Calculated properties

With r²SCAN+rVV10, we obtain for polar orthorhombic (Pca21) HfO2 with Ce on 6.25% of the cation sites ((001) thin film under -3% biaxial strain, one quasirandom Hf30Ce2O64 supercell) a mean Born effective charge on Ce atoms of 5.51 e, a mean Born effective charge on Hf atoms of 5.24 e and a mean Born effective charge on O atoms of -2.63 e. With r²SCAN+rVV10, we obtain for polar orthorhombic (Pca21) ZrO2 with Ce on 6.25% of the cation sites ((001) film at -3% biaxial strain, one quasi-random Zr30Ce2O64 cell) a mean Born effective charge on Ce atoms of 5.57 e, a mean Born effective charge on Zr atoms of 5.41 e and a mean Born effective charge on O atoms of -2.71 e.